Computed values

Crystal  Space group  Method  Lowest optical phonon at the zone centre (negative if imaginary) [cm⁻¹]
SnGeSi4  No. 119  DFT (PBEsol)  75.12
Hf3PTe3  No. 11  SevenNet-0 (machine-learned potential)  35.90